Simulation summary

According to LAK ΔSCF on r²SCAN geometries, a hydroxyl's O at an O vacancy holding two H (charge +2) in amorphous indium zinc oxide with an atomic In:Zn ratio of 2:1 (remark: a learned potential made the glass; without the cell's charged background, about 0.2 eV higher per unit of positive charge; some sites include a lasting rearrangement of the glass) has a mean shift in O 1s core-electron binding energy (ΔCEBE) across 8 sites, measured from the oxygen average in the defect-free film of 1.68 eV, a XPS binding-energy shift of O 1s from the oxygen average in the defect-free film (lowest value among 8 sites) of 1.29 eV and an Eb(O 1s, highest of 8 sites) − Eb(O 1s, defect-free film mean) of 2.24 eV.
At the r²SCAN ΔSCF level, an O atom (bonded to 1 Hf at 1.97 Å and 2 Mo at 2.03 to 2.09 Å; 3.4 Å from the defect's centre; 1.3 Å outside the electrode's outer plane) at Y on Hf's site (3.0 Å into the monoclinic HfO2(010) from the electrode's outer plane) in a stack of monoclinic HfO2(010) between Mo(110) electrodes with 5.6 more O per nm² (remark: atoms' shifts narrowly missed their lab check; one small model of the interface; atoms move off their sites; the shift's zero is unsure by a few tenths of an eV) shows an O 1s binding energy minus its mean over atoms 3 to 5.5 Å from the metal in monoclinic HfO2(010) without the defect of -0.21 eV.
At the PBEsol ΔSCF on r²SCAN geometries level, an O atom (bonded to 2 Si at 1.65 Å with an angle of 123°; 2.9 Å from the defect's centre; 3.3 Å into the amorphous SiO2 from the electrode's outer plane) at C on O's site (1.4 Å outside the electrode's outer plane) in a stack of amorphous SiO2 film with Mo(110) top and bottom electrodes and 1.8 × 10¹⁴ cm⁻² of extra oxygen (remark: atoms' shifts narrowly missed their lab check; one small model of the interface; the stack has a lower, rebuilt form) shows a defect-induced shift in the O 1s binding energy of the same atom of -0.53 eV, an initial-state contribution to the O 1s core-level shift relative to the same atom without the defect of -0.33 eV and a core-hole screening contribution to the O 1s shift with respect to the same atom in the absence of the defect of -0.20 eV.
According to HSE06 ΔSCF on r²SCAN geometries, the magnesium–copper complex (Mg(Hf)–Cu(i)) in baddeleyite-type hafnium(IV) oxide (charge +1, atom: O with 1 Cu at 1.82 Å, 2 Hf at 2.16 to 2.23 Å and 1 Mg at 2.24 Å, 1.8 Å from the defect) (remark: such values missed their lab check) has a ΔEB(O 1s) relative to the same site in the perfect lattice of 0.80 eV and a ΔEB(O 1s) relative to the perfect-crystal O site average of 0.54 eV.
At the r²SCAN ΔSCF on r²SCAN+rVV10 geometries level, an O atom (bonded to C and Hf; accepting an H bond from O; one of 4 alike) of intact adsorbed Hf(OiPr)4 on amorphous SiO2 with 4.1 OH per nm² (coverage 0.34 per nm²) (remark: not checked against measurements; one small patch, and a learned potential made the glass; the surface is metastable, as it has a lower form; at best metastable, as a reacted form is lower) shows a core-level O 1s binding-energy shift (relative to O bonded to C and Hf in gaseous Hf(OiPr)4) of -0.06 eV, an initial-state part of the O 1s shift (relative to O bonded to C and Hf in gaseous Hf(OiPr)4) of 0.48 eV and a final-state (screening) part of the O 1s shift (relative to O bonded to C and Hf in gaseous Hf(OiPr)4) of -0.54 eV.
At the PBEsol ΔSCF on HSE06 geometries level, an O atom (bonded to 1 Al at 1.73 Å, 1 Zn at 1.94 Å and 1 In at 2.06 Å; 2.8 Å from the defect's centre; 0.2 Å into the amorphous In3GaZn2O8 from the interface) at an O vacancy with added H (charge +1; 0.8 Å into the amorphous In3GaZn2O8 from the interface) in a stack of amorphous Al2O3/amorphous In3GaZn2O8 heterostructure (remark: atoms' shifts narrowly missed their lab check; one small model of the interface) shows an EB − ⟨EB⟩ for O 1s (average taken inside the amorphous In3GaZn2O8 without the defect) of 0.87 eV, an oxygen 1s chemical shift excluding final-state screening, referred to the average photoemission line inside the amorphous In3GaZn2O8 film without the defect of 0.23 eV and an O 1s binding energy shift arising from final-state effects, relative to the average line inside the amorphous In3GaZn2O8 in the absence of the defect of 0.64 eV.
According to HSE06 ΔSCF on r²SCAN geometries, La on Zr's site next to interstitial H in monoclinic ZrO2 (space group P21/c) (charge 0, atom: O with 2 Zr at 1.99 to 2.10 Å and 1 La at 2.25 Å, 2.3 Å from the defect) (remark: such values missed their lab check) has a ΔEB(O 1s) relative to the same site in the perfect lattice of -0.36 eV and a ΔEB(O 1s) relative to the perfect-crystal O site average of -0.61 eV.
At the r²SCAN ΔSCF level, an O atom (neighbours In at 2.05 Å (which has 5 O), In at 2.09 Å (6 O), In at 2.10 Å (4 O); 2.18 Å from the defect) at an O vacancy (charge +2; the missing O was bonded to 4 In; nearest metals In at 2.2 Å, In at 2.4 Å, In at 2.7 Å, In at 2.8 Å and In at 3.5 Å) in amorphous In-Ga-Zn oxide (In:Ga:Zn = 10:1:1) (remark: not checked against measurements; a learned potential made the glass; without the cell's charged background, about 0.2 eV higher per unit of positive charge) shows a core-electron binding energy shift ΔCEBE of O 1s from the O mean in the defect-free film of 0.14 eV.